{"compound": "orthorhombic Ru₂IrO₇", "space_group": "P2₁2₁2", "method": "r2SCAN+rVV10", "crystallographic density Dx [g/cc]": 8.06, "energy relative to the most stable decomposition products [meV per atom]": 1, "atomisation energy per atom [eV/atom]": 5.15, "DOS at EF [per eV per atom]": 0.36}
{"compound": "monoclinic Ga₂TaO₃", "space_group": "P2", "method": "r2SCAN", "crystallographic density Dx [g/cc]": 7.39, "energy relative to the most stable decomposition products [meV per atom]": 64}
{"compound": "rhombohedral Zn₂SnSb₂Te", "space_group": "R3m", "method": "r2SCAN+rVV10", "crystallographic density Dx [g/cc]": 5.71, "energy relative to the most stable decomposition products [meV per atom]": 48, "atomisation energy per atom [eV/atom]": 2.67, "DOS at EF [per eV per atom]": 0.08}
{"compound": "monoclinic La₂NbAg", "space_group": "P2₁/c", "method": "r2SCAN", "crystallographic density Dx [g/cc]": 7.16, "energy relative to the most stable decomposition products [meV per atom]": 47, "atomisation energy per atom [eV/atom]": 4.38, "DOS at EF [per eV per atom]": 1.00}
{"compound": "Mg3IrO5", "space_group": "P21/m", "system": "no spin", "method": "r2SCAN", "crystallographic density Dx [g/cc]": 6.43, "atomisation energy per atom [eV/atom]": 5.18, "DOS at EF [per eV per atom]": 0.142}
{"compound": "pyrite copper disulfide", "method": "r2SCAN+rVV10", "crystallographic density Dx [g/cc]": 4.44, "energy relative to the most stable decomposition products [meV per atom]": -20, "atomisation energy per atom [eV/atom]": 3.64, "DOS at EF [per eV per atom]": 0.48, "measured": "density = 4.24 g/cm³ (pyrite type)"}
{"compound": "monoclinic arsenic tritelluride (As₂Te₃)", "space_group": "P2₁/c", "method": "r2SCAN+D4", "crystallographic density Dx [g/cc]": 5.64, "energy relative to the most stable decomposition products [meV per atom]": 20, "measured": "density = 6.1 g/cm³"}
{"compound": "tetragonal LuAl₃O₆", "space_group": "P4/nmm", "method": "r2SCAN", "crystallographic density Dx [g/cc]": 4.89, "energy relative to the most stable decomposition products [meV per atom]": 249, "atomisation energy per atom [eV/atom]": 6.44}
{"compound": "orthorhombic ordered Cd₀.₄Zn₀.₆O", "space_group": "Pmn2₁", "method": "r2SCAN", "crystallographic density Dx [g/cc]": 6.72, "energy relative to the most stable decomposition products [meV per atom]": 21, "atomisation energy per atom [eV/atom]": 3.54, "DOS at EF [per eV per atom]": 0.01}
{"compound": "orthorhombic Sr₂YAlO₅", "space_group": "Pbcm", "method": "r2SCAN", "crystallographic density Dx [g/cc]": 5.07, "energy relative to the most stable decomposition products [meV per atom]": 19, "atomisation energy per atom [eV/atom]": 6.20}
{"compound": "trigonal Ni₃AlSn", "space_group": "P3̄m1", "method": "r2SCAN", "crystallographic density Dx [g/cc]": 7.89, "energy relative to the most stable decomposition products [meV per atom]": 29, "atomisation energy per atom [eV/atom]": 4.53, "DOS at EF [per eV per atom]": 0.49}
{"compound": "rhombohedral LiSn₂As₂", "space_group": "R3̄m", "method": "rev-vdW-DF2", "crystallographic density Dx [g/cc]": 5.35, "energy relative to the most stable decomposition products [meV per atom]": 52, "DOS at EF [per eV per atom]": 0.42}
{"compound": "monoclinic RhInSb₂", "space_group": "P2₁/c", "method": "r2SCAN+rVV10", "crystallographic density Dx [g/cc]": 8.01, "energy relative to the most stable decomposition products [meV per atom]": 97, "atomisation energy per atom [eV/atom]": 3.84, "DOS at EF [per eV per atom]": 0.35}
{"compound": "monoclinic La₄Zn₅P", "space_group": "P2₁/m", "method": "r2SCAN", "crystallographic density Dx [g/cc]": 6.15, "energy relative to the most stable decomposition products [meV per atom]": 34, "atomisation energy per atom [eV/atom]": 3.28, "DOS at EF [per eV per atom]": 0.85}
{"compound": "monoclinic Zn₂HfGeO₆", "space_group": "P2₁/c", "method": "r2SCAN", "crystallographic density Dx [g/cc]": 6.31, "energy relative to the most stable decomposition products [meV per atom]": 50}
{"compound": "Cu3Pd(P2O7)2", "space_group": "P1", "method": "r2SCAN+rVV10", "crystallographic density Dx [g/cc]": 4.30, "energy relative to the most stable decomposition products [meV per atom]": 21, "atomisation energy per atom [eV/atom]": 5.01}